Crystal & Space group & System & Functional & Remark & Platinum Bader net charge at a total defect charge of +1 [e] & Platinum Bader net charge at a total defect charge of -1 [e] \\
\hline
Al₄Sb₃As & P4̄3m & Pt_Al center, an ordered alloy & r²SCAN+rVV10 & this charge state isn't settled & -0.61 & -0.63 \\